Calculated properties

Ba2CaF6 [P-3m1], (11-20) face, 4.2 Å thick / PBEsol / electron affinity: 1.01 eV
L12 PdNi3, (111) face, 6.3 Å thick / AM05 (remark: doubtful: it includes the strain energy of another functional's geometry) / surface energy: 2.30 J/m2
Ca4InAuN2 [Amm2] / PBEsol (remark: doubtful: differences from other cells or methods may come from unequal k-meshes, smearings or other settings) / bulk modulus: 54 GPa
Fe3Co2Ni [Cmmm], (100) face, 5.8 Å thick / PBE / mean distance to the nearest neighbour: 2.427 Å / distance between the film's outermost nuclei: 4.006 Å / shortest distance between two atoms: 2.398 Å
TiO2 [P3_221] / r²SCAN / calculated band gap: 3.86 eV [measured: TiO2 (phase not stated): band gap = 3.05 eV (above 800 K)]
Pt2SSe2Te [Pm] / PBE / density of states within about 0.4 eV of the Fermi level: 0.293 states/eV per atom
HfNi2Si2 [I4/mmm] / PET-OMat-S (machine-learned potential) / volume: 13.5 Å³/atom
Zn3Ti2Ge3 [C2/m], Ga-on-Zn substitution (next to 6 Ge, 4 Ti and 2 Zn), 1 in every 9 substituted / LDA / density of states within about 0.4 eV of the Fermi level: 0.369 states/eV per atom
TiPtSi2 [Pmn21], (100) surface, 8.1 Å film / WC / calculated band gap: 0.00 eV
YAl2Ge2 [P-3m1], Si-on-Ge substitution, 1 in every 12 substituted / PBEsol / density of states within about 0.4 eV of the Fermi level: 0.309 states/eV per atom
CrNbO4 [I-4m2] / r²SCAN / magnetic moment: 0.50 μB/atom
beta-Si3N4, (0001) face, 5.9 Å thick / MS2 / electron affinity: 3.70 eV [measured: Si3N4 (amorphous): electron affinity = 2.1 eV]
ZnCdGa4O8 [F-43m] / LDA (remark: doubtful) / hole mass (harmonic mean over directions): 2.041 m_e
PbGe [F-43m], neutral missing Pb atom, Pb-rich limit, 32-atom supercell / optB88-vdW (remark: doubtful: it includes the strain energy of another functional's geometry) / formation energy: 0.44 eV
SnSiO4 [Cmmm], (010) face, 9.6 Å thick / HSE06@PBE / calculated smallest direct gap: 3.298 eV
monoclinic GeAs, freestanding sheet, 1-layer / r2SCAN+D3(BJ) (remark: doubtful) / electron effective mass: 0.24 m_e